Calculated properties

| Compound | Method | Remark | Reaction energy (each species adsorbed separately) [eV] |
|---|---|---|---|
| the reaction Mo(CH3NCH2)(N(CH3)2)* → Mo(N(CH3)2)* + CH3NCH2* on Si-terminated Mo5Si3(110) | RPBE//rev-vdW-DF2 | this method puts whole depositions too far uphill | -0.38 |